Simulation summary

compound; space group; case; theory; 50% quantile of the κL-weighted phonon frequency distribution [cm^-1]; 90% quantile of the κL-weighted phonon frequency distribution [cm^-1]
π-GdBO3; C2/c, No. 15; T/K = 600; DFT-r2SCAN; 60; 159
triclinic erbium cobalt bromide Er6CoBr10; P-1, No. 2; T/K = 300; r2SCAN+rVV10; 24; 62
rhombohedral Cu2Cr3GeS8; R-3m, No. 166; T/K = 300; DFT-r2SCAN; 46; 96
cubic barium zinc molybdenum oxide Ba2ZnMoO6; Fm-3m, No. 225; T/K = 600; DFT-r2SCAN; 78; 358
rhombohedral Cs2Sn(IO3)6; R-3, No. 148; T/K = 600; DFT-r2SCAN; 28; 160
monoclinic Be2Ge2AsP3; C2, No. 5; T/K = 600; DFT-r2SCAN; 73; 126
Heusler Co2MnGa; -; T/K = 600; DFT-r2SCAN; 159; 233
rhombohedral CdAlSbS; R3m, No. 160; T/K = 300; r2SCAN+rVV10; 38; 83
orthorhombic ordered BaSe0.5S0.5; Pmmn, No. 59; T/K = 300; r2SCAN+rVV10; 43; 89
trigonal magnesium zinc arsenide MgZn2As2; P-3m1, No. 164; T/K = 300; DFT-r2SCAN; 51; 101
Ca2Cr3O8; P-1; at 600 K; r2SCAN+U; 80; 223
hexagonal potassium zinc phosphide KZnP; P63/mmc, No. 194; T/K = 600; DFT-r2SCAN; 77; 154
orthorhombic MnSiN2; Pna21, No. 33; T/K = 300; DFT-r2SCAN; 75; 129
pseudo-hollandite RbCr5Se8; -; T/K = 300; DFT-r2SCAN; 63; 136
tetragonal Ca4SbAsO; I4mm, No. 107; T/K = 600; DFT-r2SCAN; 55; 219
BaCu4TiO(PO4)4; P4212; at 300 K; DFT-r2SCAN; 50; 234
monoclinic CoMnSeO6; C2/c, No. 15; T/K = 600; r2SCAN+U; 107; 250
monoclinic Ba2P7I; P21/m, No. 11; T/K = 600; r2SCAN+rVV10; 37; 78
monoclinic lithium gold fluoride LiAuF4; C2/c, No. 15; T/K = 300; DFT-r2SCAN; 40; 198
monoclinic iron ruthenium phosphide FeRuP4; P2/m, No. 10; T/K = 300; DFT-r2SCAN; 141; 294
monoclinic iron tantalum telluride Fe2TaTe3; P21/m, No. 11; T/K = 300; r2SCAN+rVV10; 30; 68
orthorhombic NaGdGeO4; Pnma, No. 62; T/K = 300; DFT-r2SCAN; 51; 128
LiInSi2O6; C2/c; at 300 K; DFT-r2SCAN; 73; 228
cubic Na4Al3Ge3O12Br; P-43n, No. 218; T/K = 300; DFT-r2SCAN; 34; 109
rhombohedral GdCr3(BO3)4; -; T/K = 600; r2SCAN+U; 94; 285
monoclinic lanthanum manganese titanium oxide La2MnTiO6; P21/c, No. 14; T/K = 300; r2SCAN+U; 52; 171
Ba2Fe3O8; P-1; at 600 K; r2SCAN+U; 54; 422
α-VTeO4; -; T/K = 300; r2SCAN+U+rVV10; 58; 244
monoclinic zinc manganese gallium sulfide ZnMnGa4S8; C2, No. 5; T/K = 300; DFT-r2SCAN; 47; 83
spinel AgInCr4S8; -; T/K = 300; DFT-r2SCAN; 37; 149
spinel Na2WO4; -; T/K = 300; DFT-r2SCAN; 56; 253
CrSbS; P213; at 600 K; DFT-r2SCAN; 61; 100